First-principles data

- Sn substituting for Ga near the a-Al2O3/a-InGaZnO4 interface, distance to interface 2 = 2.5 Å, in a-InGaZnO4, O coordination number 4: TASK (remark: one site in one model; shallow levels aren't counted) stable charge across the gap of amorphous InGaZnO4 1 e